DFT results

Task: estimate the DFT-r2SCAN result for the calcium cobalt nickel silicide CaCoNiSi2 (space group I-4m2, No. 119).
Answer: volume 15.1 Å³ per atom

Task: estimate the DFT-r2SCAN result for the (211) surface of ScAu2 (space group I4/mmm).
Answer: surface energy 1.49 J/m²

Task: estimate the DFT-r2SCAN result for the titanium tantalum boride Ti3Ta2B6 (space group Cmmm, No. 65).
Answer: energy of formation -0.96 eV per atom

Task: estimate the DFT-r2SCAN result for lithium borocarbide (space group P6_3/mmc, No. 194).
Answer: density 2.17 g/cm³, energy above competing phases -87 meV/atom and cohesive energy 5.58 eV/atom